Calculated properties

PBE gives neutral Ga_Al (site 1 of 5) in GaAl5PAs5 [Pm] (24-atom supercell, referenced to the pure elements) a formation energy of 0.33 eV. PBE gives neutral V_O (next to 1 Ge) in ordered HfGe0.5Si0.5O4 [I-4m2] (36-atom supercell, referenced to the pure elements) (remark: doubtful: it includes the strain energy of another functional's geometry) a formation energy of 3.23 eV.